Computed values

Na2CuGaF6 (C2/m) by TASK → me* 0.85 m0
HgNaSbTe₄ (I-4) by HSE12s (remark: doubtful) → me* 1.80 m0
NiMg₅O₆ (C2/m) by HISS (remark: doubtful) → me* 4.65 m0
Ba₂H₃Cl (P-3m1) by GGA-PBEsol → me* 0.53 m0
Hg₂SbI₂ (P-1) by r2SCAN+D3(BJ)-ATM (remark: doubtful) → me* 0.39 m0
RbAlSe2 (I4/mcm) by r2SCAN meta-GGA → me* 0.24 m0
In2Ga2Te5S (Cm) by PBEsol+D3(BJ) (remark: doubtful: the gap is so narrow that the bands may be inverted) → me* 0.13 m0
LuTaO4 (Cmcm) by r2SCAN meta-GGA → me* 0.54 m0